DFT results

| Compound | Space group | System | Functional | Remark | Result |
|---|---|---|---|---|---|
| Al1 N8 Sc7 | No. 166 | - | r2SCAN+D3(BJ) | - | computed largest energy gap near the Fermi level 0.406 eV; computed energy gap between occupied and unoccupied states 0.406 eV |
| Bi2 Na1 O6 Sc1 | No. 146 | Sb_Bi center (site 1 of 2), 1-in-8 replacement | HSE06 hybrid DFT | - | computed largest energy gap near the Fermi level 1.897 eV; computed energy gap between occupied and unoccupied states 1.897 eV |
| KBr2Cl | Cm | - | OFR2 | - | computed largest energy gap near the Fermi level 2.104 eV; computed energy gap between occupied and unoccupied states 2.104 eV |
| InAl3P3As | Pmm2 | neutral P-on-As antisite, 64-atom cell | vdW-DF3-opt2 | - | computed largest energy gap near the Fermi level 1.391 eV; computed energy gap between occupied and unoccupied states 1.391 eV |
| RbInW2O8 | P-3m1 | Ta substituting for W, 1 in 6 | HSEsol | - | computed largest energy gap near the Fermi level 4.765 eV; computed energy gap between occupied and unoccupied states 1.480 eV; net spin magnetization integrated over the cell 1 μB; largest local spin magnetic moment μ_spin 0.661 μB |
| BaSr2Ti3O9 | P-3m1 | neutral O vacancy (site 2 of 2), 30-atom cell | DFT (PBEsol) | doubtful: the moment doesn't fit the electron count, so bands are partly filled on this k-mesh | computed largest energy gap near the Fermi level 1.676 eV; computed energy gap between occupied and unoccupied states 0.000 eV |
| F6 K2 Pd1 | No. 164 | Pd_i^× center, supercell of 27 atoms | DFT (PBEsol) | - | computed largest energy gap near the Fermi level 0.737 eV; computed energy gap between occupied and unoccupied states 0.541 eV |
| Rb3WO3F3 | R3 | - | MS1 | - | computed largest energy gap near the Fermi level 4.957 eV; computed energy gap between occupied and unoccupied states 4.957 eV |
| O5 Rb4 Rh1 | No. 79 | Cl_O center (site 1 of 2), 1-in-15 replacement | r2SCAN meta-GGA | doubtful: the moment doesn't fit the electron count, so bands are partly filled on this k-mesh | computed largest energy gap near the Fermi level 0.610 eV; computed energy gap between occupied and unoccupied states 0.000 eV |
| La2 Lu1 O6 Y1 | No. 14 | S_O center (site 2 of 3), doped with 8.33% sulfur | DD-r2SCANH | - | computed largest energy gap near the Fermi level 6.207 eV; computed energy gap between occupied and unoccupied states 6.207 eV |
| As4 Be2 Si1 Sn1 | No. 82 | Mg_Be center (site 2 of 2), 1-in-10 replacement | HSE06 hybrid DFT | - | computed largest energy gap near the Fermi level 1.444 eV; computed energy gap between occupied and unoccupied states 1.444 eV |
| B1 Mg3 N3 | No. 194 | - | OFR2 | - | computed largest energy gap near the Fermi level 1.471 eV; computed energy gap between occupied and unoccupied states 1.471 eV |
| Ba3NiO4 | R-3c | Ga substituting for Ni, 1 in 4 | WC | - | computed largest energy gap near the Fermi level 0.513 eV; computed energy gap between occupied and unoccupied states 0.000 eV |
| sodalite-type Ca4Al6O13 | - | C_Al center, 1-in-12 replacement | rev-vdW-DF2 | - | computed largest energy gap near the Fermi level 3.846 eV; computed energy gap between occupied and unoccupied states 0.000 eV |
| Al2 B3 N6 Sc1 | No. 8 | Zn_Al center (site 2 of 2), 1-in-6 replacement | RS-DDH | - | computed largest energy gap near the Fermi level 2.763 eV; computed energy gap between occupied and unoccupied states 1.089 eV; net spin magnetization integrated over the cell 1 μB; largest local spin magnetic moment μ_spin 0.211 μB |
| Hg1 I1 Sb1 Te1 | No. 8 | In_Hg center, 1-in-6 replacement | DFT (PBEsol) | - | computed largest energy gap near the Fermi level 0.221 eV; computed energy gap between occupied and unoccupied states 0.000 eV |